r2SCAN with semicore states run on amorphous InGaZnO₄, In atom (bonded to 6 O at 2.06 to 2.36 Å), defect-free, melt-quenched sample 8 (remark: such values missed their lab check, which had only other elements; a learned potential made the glass) finished: ¹¹⁵In C_Q = -314 MHz